Calculated properties

Nb7Ni (#166) by SevenNet-l3i5 (machine-learned potential) → formation enthalpy 0.1 eV per atom
strontium metatantalate (SrTa2O6) (#123) by MACE-MPA-0 (machine-learned potential) → formation enthalpy -3.2 eV per atom
YRhP (#109) by DFT-PBEsol → formation enthalpy -1.3 eV per atom
CuPt2IrAl4 (#65) by DFT (LDA) (remark: doubtful: it includes the strain energy of another functional's geometry) → formation enthalpy -0.8 eV per atom
ordered Cd0.25Mg0.75S (#25) by DFT (LDA) → formation enthalpy -1.3 eV per atom
thallium lead trichloride (TlPbCl3) (#62) by WC (remark: doubtful: it includes the strain energy of another functional's geometry) → formation enthalpy -1.2 eV per atom
YScCO (#166) by DFT (r2SCAN) → formation enthalpy -2.1 eV per atom
La2TaNbO8 (#5) by DFT-PBEsol → formation enthalpy -3.3 eV per atom